Computed values

With rev-vdW-DF2, we obtain for octafluorocyclobutane adsorbed on bare Cu(111) (undissociated, 1.14 molecules/nm²) (remark: the same calculation in r2SCAN+rVV10 missed its lab check) an adsorbate binding energy Eb (more negative = stronger binding) of -0.26 eV. With ωB97M-V//r2SCAN+rVV10, we obtain for Hf(NEt2)4 adsorbed on hydroxylated α-Al2O3(0001), with 15.3 bridging OH per nm² (undissociated, 0.73 molecules/nm²) (remark: not checked against measurements) an adsorbate binding energy Eb (more negative = stronger binding) of -1.40 eV. With RPA@PBEsol//r2SCAN+rVV10, we obtain for NH3 on the (101) face of low-cristobalite SiO2 bearing 4.9 single silanol groups per nm² (undissociated, 0.61 molecules/nm²) (remark: the same calculation in CCSD(T)-corrected RPA+rSE missed its lab check) an adsorbate binding energy Eb (more negative = stronger binding) of -0.58 eV. With r2SCAN+rVV10, we obtain for H2Se adsorbed on Ru(0001), with a full layer of H in fcc hollows (coverage 0.99 per nm², intact) (remark: not checked against measurements) an adsorbate binding energy Eb (more negative = stronger binding) of -0.24 eV. Calculations on RhCl(CO)2 adsorbed on Rh(111) precovered with 6.0 NH per nm² (1.01 nm² cell) with r2SCAN+rVV10//rev-vdW-DF2 (remark: the same calculation in rev-vdW-DF2 missed its lab check on clean surfaces; the layer rearranges into a higher form than its reference, and a lower one may exist; the slab's lower magnetic state isn't used) yield an adsorption energy ΔE_ads (exothermic negative) of -3.60 eV and a ΔΔE_ads vs. clean surface (positive = weaker binding) of 0.54 eV. Calculations on HCl adsorbate on hydroxylated monoclinic HfO2(-111) with surface densities of 2.3 nm⁻² terminal OH, 2.3 nm⁻² bridging OH and 2.3 nm⁻² H2O (undissociated, 0.76 molecules/nm²) with HSE06-D3//r2SCAN+rVV10 (remark: not checked against measurements; at best metastable, as a reacted form is lower in r2SCAN+rVV10) yield an adsorbate binding energy Eb (more negative = stronger binding) of -0.45 eV. With ωB97M-V//r2SCAN+rVV10, we obtain for SiMe3Cl adsorbed on GaN(0001), with OH on three in four of the top Ga atoms and H2O on the rest (undissociated, 0.95 molecules/nm²) (remark: not checked against measurements; the slab has an unscreened polarization field; the surface is metastable, as it has a lower form; at best metastable, as a reacted form is lower in r2SCAN+rVV10) an adsorbate binding energy Eb (more negative = stronger binding) of -0.46 eV. Calculations on TiI4 adsorbed on Si(100)-(2×1), with one Cl on each dimer atom (coverage 0.85 per nm², intact) with ωB97M-V//r2SCAN+rVV10 (remark: not checked against measurements; at best metastable, as a reacted form is lower in r2SCAN+rVV10) yield an adsorbate binding energy Eb (more negative = stronger binding) of -0.51 eV. With rev-vdW-DF2, we obtain for CH4(ads) on Ir(211) (remark: this method missed its lab check) an adsorption energy ΔE_ads (exothermic negative) of -0.22 eV. With r2SCAN+rVV10, we obtain for benzaldehyde adsorbed on Mo(110), with half a layer of O in threefold hollows (2×1) (undissociated, 0.89 molecules/nm²) (remark: not checked against measurements) an adsorbate binding energy Eb (more negative = stronger binding) of -1.75 eV. Calculations on EtSH adsorbed on Si0.5Ge0.5(100)-(2×1), with one Cl on each dimer atom (undissociated, 0.82 molecules/nm²) with r2SCAN+rVV10 (remark: not checked against measurements; one random arrangement of the alloy) yield an adsorbate binding energy Eb (more negative = stronger binding) of -0.25 eV. Calculations on PH3 adsorbate on IrSi(011) with Si termination, indexed with axes b < a < c with RPBE//rev-vdW-DF2 (remark: the same calculation in rev-vdW-DF2 missed its lab check) yield an adsorption energy ΔE_ads (exothermic negative) of -0.66 eV. With rev-vdW-DF2//r2SCAN+rVV10, we obtain for XeF2 on rutile TiO2(110) with a fluorinated surface of 5.2 terminal and 5.2 bridging F per nm² (undissociated, 0.87 molecules/nm²) (remark: not checked against measurements; depends on the slab's thickness; the surface is metastable, as it has a lower form) an adsorbate binding energy Eb (more negative = stronger binding) of -0.22 eV. Calculations on Al(dmap)(CH3)2 adsorbed on Al/Ni-terminated NiAl(110) (dmap: 1-dimethylamino-2-propoxide) with rev-vdW-DF2 (remark: this method missed its lab check) yield an adsorption energy ΔE_ads (exothermic negative) of -1.43 eV and a formation energy relative to Al(s), CH4(g), H2O(g), NH3(g) and H2(g) of 2.78 eV. With RPA@PBEsol//r2SCAN+rVV10, we obtain for H2S adsorbed on θ-TaN(0001), with a full layer of NH in the places of the next N (coverage 1.12 per nm², intact) (remark: not checked against measurements; an idealized termination) an adsorbate binding energy Eb (more negative = stronger binding) of -0.17 eV. With ωB97M-V//r2SCAN+rVV10, we obtain for tBuCOOH adsorbed on hydroxylated monoclinic ZrO2(-111), with 4.5 bridging OH per nm² (undissociated, 0.75 molecules/nm²) (remark: not checked against measurements; at best metastable, as a reacted form is lower in r2SCAN+rVV10) an adsorbate binding energy Eb (more negative = stronger binding) of -1.51 eV. Calculations on SiCl3I on Si-terminated tetragonal WSi2(112) with optB88-vdW//rev-vdW-DF2 (remark: the same calculation in rev-vdW-DF2 missed its lab check) yield an adsorption energy ΔE_ads (exothermic negative) of -0.63 eV and an E_f (vs. HCl(g), SiH4(g), HI(g), H2(g)) of -3.72 eV. Calculations on O2 adsorbed on β-Si3N4(0001) with 6.0 F and 6.0 NH per nm² (coverage 0.67 per nm², intact) with r2SCAN+rVV10 (remark: not checked against measurements) yield an adsorbate binding energy Eb (more negative = stronger binding) of -0.17 eV. Calculations on NH2 on hydroxylated wurtzite ZnO(0001) (5.6 bridging OH/nm²) (undissociated, 0.92 molecules/nm²) with HSE06-D3//r2SCAN+rVV10 (remark: not checked against measurements; the gap nearly closes, so it's sensitive to the cell and method; the slab has an unscreened polarization field) yield an adsorbate binding energy Eb (more negative = stronger binding) of -0.24 eV. With rev-vdW-DF2//r2SCAN+rVV10, we obtain for MgCp2 adsorbed on a free sheet of graphene (undissociated, 0.77 molecules/nm²) (remark: not checked against measurements) an adsorbate binding energy Eb (more negative = stronger binding) of -0.44 eV. With rev-vdW-DF2//r2SCAN+rVV10, we obtain for ZrCp(NMe2)3 adsorbed on 4H-SiC(0001), with one OH on each top Si atom (undissociated, 1.02 molecules/nm²) (remark: not checked against measurements; an idealized termination) an adsorbate binding energy Eb (more negative = stronger binding) of -0.67 eV. With optB88-vdW, we obtain for HfCp(NMe2)3 adsorbed on bare C54-TiSi2(001) (undissociated, 0.64 molecules/nm²) (remark: not checked against measurements; partly dissociated, with a bond stretched by over 18%; the thin slab distorts; the surface is metastable, as it has a lower form) an adsorbate binding energy Eb (more negative = stronger binding) of -1.87 eV. With rev-vdW-DF2, we obtain for Mo(NMe2)4 adsorbed on TiN(111), with a full layer of O in the places of the next N, and H on one O in three (undissociated, 1.08 molecules/nm²) (remark: not checked against measurements; an idealized termination; at best metastable, as a reacted form is lower in r2SCAN+rVV10) an adsorbate binding energy Eb (more negative = stronger binding) of -1.03 eV. Calculations on adsorbed SiH4 on an isolated S-deficient MoS2 monolayer, one out of every 16 upper-face S atoms being absent (undissociated, 0.72 molecules/nm²) with r2SCAN+rVV10 (remark: not checked against measurements) yield an adsorbate binding energy Eb (more negative = stronger binding) of -0.18 eV.